According to r²SCAN, an O atom (bonded to 2 In and 2 Zn at 2.00 to 2.24 Å) in a-InGaZnO4 (cooling rate 3 K/ps) (melt-quench model no. 4, without defects) (remark: such values missed their lab check; a learned potential made the glass) has a ¹⁷O quadrupolar coupling constant C_Q of -1.97 MHz and a quadrupolar asymmetry parameter ηQ of 0.81.